Calculated properties

crystal	space group	case	theory	remark	result
Ba2NbTiO6	P4/mmm	-	PBE	-	calculated density 6.280 g/cc; average nearest-neighbor distance 2.192 angstrom; unit-cell edge length a 4.075 angstrom; lattice constant c 8.143 angstrom; mean distance d_avg of the 6 nearest atoms from the Nb site 2.035 angstrom
W₂MoTe₂SSe₃	-	sheet, biaxially strained in plane by +1.5%	HSE06@PBE	doubtful	conduction band minimum below the vacuum level 3.42 eV
TaWN₂	Cm, no. 8	-	r2SCAN	-	unit-cell edge length a 16.89 angstrom; length of lattice vector b 3.110 angstrom; lattice constant c 5.601 angstrom; calculated density 13.30 g/cc; average nearest-neighbor distance 2.014 angstrom; lattice angle β of the conventional cell 90.49 degrees
Y₄In₄AlGaN₁₀	Pm, no. 6	-	PBEsol	doubtful	reciprocal of the direction-averaged inverse hole effective mass 0.746 mₑ